First-principles data

Q: What does GAM give for Cd2HgSe3 (Imm2)?
A: The bulk elastic modulus is 36 GPa.

Q: What does r2SCAN meta-GGA give for Y3O (P6_322)?
A: The bulk elastic modulus is 67 GPa.

Task: estimate the SevenNet-l3i5 (machine-learned potential) result for SrCaTeO5 (Cm).
Answer: bulk elastic modulus 85 GPa

Q: What does DFT (PBEsol) give for NbFe4Co (F-43m)?
A: The bulk elastic modulus is 222 GPa.

Task: estimate the PET-OMat-S (machine-learned potential) result for SrPb2SnTe4 (P4/mmm).
Answer: bulk elastic modulus 37 GPa

Task: estimate the r2SCAN meta-GGA result for Ag2AlGaO4 (R-3m).
Answer: bulk elastic modulus 167 GPa

Q: What does MACE-MPA-0 (machine-learned potential) give for Rb2Ge2Se5 (P2_1/c)?
A: The bulk elastic modulus is 9 GPa.

Q: What does SevenNet-0+D3(BJ) (machine-learned potential) give for CuAgSbO3 (Pc)?
A: The bulk elastic modulus is 68 GPa.